Simulation summary

Formula  Functional  Minimum bond length from adsorbed-species carbon to surface ruthenium [Å]  Minimum bond length from adsorbed-species oxygen to surface ruthenium [Å]  Maximum C-C bond length within the adsorbate [Å]  Intramolecular C–O bond length of the adsorbed species [Å]
Ru(10-11) slab with adsorbed cyclo[C(C(C)(CH<sub>3</sub>))CCHC(CH<sub>3</sub>)(O)CHCH]  rev-vdW-DF2  2.05  2.06  1.54  1.48